DFT results

* tetragonal InBi(001)/cubic BaSe(100) stack: r2SCAN+rVV10 (remark: this method failed a lab check: work of separation) separation work 0.332 J/m^2
* cubic VN(100)/cubic IrP3(100) stack: r2SCAN+rVV10 (remark: this method failed a lab check: work of separation) separation work 1.33 J/m^2
* orthorhombic KNbO3(010)/cubic BaSnO3(110) heterojunction, fit 2: r2SCAN+rVV10 with HSE06 band edges valence band step from BaSnO3 to KNbO3 0.108 eV, conduction band step from BaSnO3 to KNbO3 0.814 eV
* rhombohedral RbHoO2(10-14)/monoclinic As2Te3(201) stack: r2SCAN+rVV10 separation work 0.334 J/m^2, shortest interatomic distance across the interface 2.24 angstrom, interface dipole -1.48 eV
* cubic CrN(100)/chalcopyrite CuInTe2(103) heterojunction: r2SCAN+rVV10 with HSE06 band edges valence band step from CuInTe2 to CrN -0.719 eV, conduction band step from CuInTe2 to CrN 0.0683 eV
* bilayer with CaI2 on top of MoS2: HSE06 with r2SCAN's spin-orbit shift calculated E_g(MoS2) 2.07 eV, calculated E_g(CaI2) 4.65 eV
* Mg3Hf on amorphous ZrO2: DFT (r2SCAN) (remark: a learned potential made the glass) Φ_m,vac (separated metal slab) 3.46 eV
* zircon-type NbBO4(100)/tetragonal ZnGeP2(101) stack: r2SCAN+rVV10 separation work 0.778 J/m^2, shortest interatomic distance across the interface 2.02 angstrom, interface dipole -0.174 eV
* B2 PrMg(110)/4H SiC(11-20) stack: r2SCAN+rVV10 shortest interatomic distance across the interface 2.23 angstrom, interface dipole -1.73 eV
* Bi4Ta2O11 (space group P-1, no. 2): DFT (r2SCAN) formation energy from the elements -2.10 eV atom⁻¹
* fcc Al(111)/hexagonal Nb4AlC3(0001) stack: r2SCAN+rVV10 separation work 3.69 J/m^2, shortest interatomic distance across the interface 2.71 angstrom, contact potential difference (CPD) -0.582 eV
* single-layer GaS supported on Zn(0001): r2SCAN+rVV10 ideal work of separation (unrelaxed) 0.309 J/m^2, interface distance d 3.39 angstrom, work function Φ of the contact 4.31 eV, vacuum level with the sheet relative to that without it -0.121 eV